Simulation summary

With DFT-r2SCAN, we obtain for the (011̄2) surface of ecandrewsite (zinc metatitanate) (on: cation) a CO adsorption energy at a metal or metalloid cation site of -0.47 eV.
Calculations on 6H-barium titanium oxide with DFT-HSE06 yield an electron complexity factor (HSE06) of 0.9, a m_e* (HSE06, lightest direction) of 0.74 m_e, a HSE06 electron effective mass along the heaviest direction of 0.84 m_e, a smallest HSE06 direct gap between the first and second conduction bands near the band edge of 0.19 eV, an assured electron Fermi-surface complexity factor N_v*K* at the HSE06 level of 0.9 and an assured electron density-of-states effective mass (HSE06) of 0.72 m_e.
With r2SCAN+U, we obtain for the triclinic cobalt metavanadate (010) surface a H adsorption energy at an anion site of -0.36 eV.
Calculations on Mg₂K₂Si₂O₇ (P3̄1m) with DFT-r2SCAN yield a formation energy per atom of -2.82 eV atom⁻¹.
With DFT-HSE06, we obtain for Zr₅O₂N (C2/c) a calculated band gap E_g of 0.00 eV.
Calculations on Ga₂TlSc₅ (I4/mcm) with DFT-r2SCAN yield a volume of 21.8 A^3/atom.
Calculations on praseodymium oxytelluride (I4/mmm) with DFT-r2SCAN yield a mass per unit volume of 6.68 g/cm3 and an energy above the lowest-energy combination of other phases of -182 meV atom⁻¹.
Calculations on Cd₃Ba₄Li₂As₆ (Cmcm) with r2SCAN+rVV10 yield a shear elastic modulus of 33 GPa and an E-modulus of 80 GPa.
With DFT-r2SCAN, we obtain for interstitial nitrogen in Ni₃Co₄ (P6₃/m) a binding energy for single-N insertion of -0.91 eV, a volume change on inserting one N atom of 8.3 Å³ and a change in total cell magnetisation on addition of one nitrogen atom of -0.30 μ_B.
With revTPSS, we obtain for interstitial oxygen in AlZr₄C₃ (P6₃/mmc) a binding energy for single-O insertion of 4.30 eV, a volume change on inserting one O atom of 6.7 Å³ and a change in total cell magnetisation on addition of one oxygen atom of 0.00 μ_B.
Calculations on orthorhombic ZnGeN2 (Pna21) with DFT-r2SCAN yield an ion-clamped dielectric constant (r²SCAN) of 5.49.
With DFT-r2SCAN, we obtain for α-boric oxide (P3₁21) an ion-clamped dielectric constant (r²SCAN) of 2.69.
With DFT-HSE06, we obtain for GaHg₂AgTe₄ (I4̄2m) a calculated minimum vertical gap between the valence and conduction bands of 0.55 eV, a calculated E_g^SOC of 0.27 eV, a mass per unit volume of 6.84 g/cm3 and an energy above the lowest-energy combination of other phases of 3 meV atom⁻¹.
Calculations on Ru₂HfLu (Fm3̄m) with DFT-r2SCAN yield a compression modulus of 175 GPa.
Calculations on NiTi₂Si₂ (C2/m) with DFT-r2SCAN yield a formation energy per atom of -0.81 eV atom⁻¹.
Calculations on Zr2IrGa8 (P4/mmm) with DFT-r2SCAN yield a mass per unit volume of 8.24 g/cm3, an energy above the lowest-energy combination of other phases of 17 meV atom⁻¹, an E_coh of 4.24 eV atom⁻¹ and a D(E_F) of 0.35 per eV per atom.